crystal & space group & case & theory & remark & result \\
\hline
reaction Rh(CH2CHCHCH2)(Cp)* → Rh(cyclo[CCHCHCHCH])(CH2CHCHCH2)* + H* on Rh(111) precovered with 1.9 (Cp) per nm² & - & supercell area of 1.57 nm² & r2SCAN+rVV10//rev-vdW-DF2 & the same calculation in rev-vdW-DF2 missed its lab check on clean surfaces' barriers; the slab's lower magnetic state isn't used & energy of the transition state relative to the gas-phase reactant -1.61 eV; energy of the transition state less that on the clean surface, both relative to the gas 1.14 eV \\
gaseous Cu(OH)(iPr-amd)⁺ & - & triplet, cation of: (N,N'-diisopropylacetamidinato)(hydroxo)copper & ωB97X-D3(BJ) & - & zero-point energy 7.023 eV \\
ferroelectric LiTaO3 & R3c & P on O's site & hybrid DFT (HSE06) & - & distance from the P atom to its nearest neighbour, O (charge +7) 1.71 Å \\
hydroxylated monoclinic HfO2(-111) surface (2.3 terminal OH/nm², 2.3 bridging OH/nm²) & - & C atom (bonded to 3 H and N; one of 4 alike) of intact adsorbed Mo(NtBu)2(NMe2)2, coverage 0.57 × 10¹⁴ cm⁻² & r2SCAN+rVV10 & - & shortest bond length C-H 1.08 Å; longest bond length C-H 1.10 Å; bond length C-N 1.46 Å; height above the adsorbate-free surface's top heavy atom 1.2 Å \\
an extra Co atom in amorphous GeS2 & - & charge -1, mean over cells' lowest sites & DFT (r2SCAN) & this method missed its lab check; a learned potential made the glass; the guest binds to a flaw of the glass in some cells & distance from Co to its nearest atom 2.27 Å \\
α-cristobalite SiO2(101) with 4.9 F per square nanometre, onto which 1.2 HF per square nanometre were added & - & recoil ejection of H2O from the surface, H2O kicked as a whole along the outward surface normal, no covalent bonds to the surface, O 0.46 Å below the highest atom, 1.63 nm² cell, 0 K & RPBE on r2SCAN geometries & not checked against measurements & frozen-atom removal energy (to take neutral H2O far away with every atom frozen) -0.07 eV \\
the aqueous oxidation of the Ge-Ge bond of Ge(GeH3)3-GeH3 (a cluster model of germanium) by peracetic acid with HF & - & 3 further explicit waters, etchant at 1 mol/L, its parts already together, one-step oxidation & PBE0-D3(BJ)/SMD//B3LYP-D4 & this method missed its lab check & Gibbs energy of the reactant complex relative to the separated reactants (25 °C) 14.7 kJ/mol; Gibbs energy of the transition state relative to the separated reactants (2 Ge-O bonds form, Ge-Ge breaks and O-O breaks, 25 °C) 130.7 kJ/mol; Gibbs energy of the product complex relative to the separated reactants (25 °C) -312.9 kJ/mol \\
carbon interfacial diffusion at the coincidence-lattice interface of Rh(111) against Ti(0001) & - & 16:13 lattice match, 13.9° rotation, strains of 1.6% and 1.6% in Ti & DFT-PBEsol & the same calculation in r2SCAN missed its lab check; an idealized interface; the defect probably lies lower away from the interface & migration barrier of the interstitial C (along [-101]) 0.72 eV; migration barrier of the interstitial C (along [1-21]) 0.72 eV \\
clean RuAl(110) surface & - & ordered monolayer of the carboxylic acid C7H5F9O2 (R-COOH → RCOO* + ½ H2, R = 1H,1H,2H,2H-perfluorohexyl), Γ = 3.19 molecules nm⁻², 2/cell & rev-vdW-DF2 & this kind of calculation missed its lab check; r2SCAN+rVV10's magnetism here may be an artefact & monolayer thickness (from the uncoated surface's top atom to the molecules', not counting H) 10.0 Å \\
Ru(cymene)(tmm) adsorbed on Ru(0001) precovered with 1.9 tmm per nm² & - & 1.59 nm² cell, cymene: p-cymene, tmm: trimethylenemethane & rev-vdW-DF2 & - & net Bader charge on the adsorbate -0.05 e; work function change on adsorption -0.20 eV; highest harmonic wavenumber of the adsorbate 3117 cm-1 \\
hexagonal La2O3(0001) hydroxylated to 10.0 OH groups per nm² & - & band of the bend of OH bonded to three La (the lower in wavenumber of 2 such; 5 modes per cell) at the reacting site after the step O-H* + MoO2Cl2 → O-MoO2Cl* + HCl, 1.2 nm² surface cell & r2SCAN+rVV10 & such values missed their lab check in r2SCAN+rVV10; one of several forms of this termination; the product may have lower forms & harmonic wavenumber of the band's lowest mode 459 cm-1; harmonic wavenumber of the band's highest mode 538 cm-1; harmonic wavenumber (as seen by a field normal to the surface) 520 cm-1; harmonic wavenumber (as seen by a field parallel to the surface) 504 cm-1 \\
near-interfacial V_O in an amorphous La2O3/SiO2 bilayer, both layers amorphous & - & 4.6 Å deep in the a-SiO2 layer measured from interface 2, bonded to 2 Si & hybrid DFT (HSE06) & one site in one model; this method missed its lab check & isotropic Si-29 hyperfine coupling of the atom with the most spin (charge state +1) -1102.4 MHz \\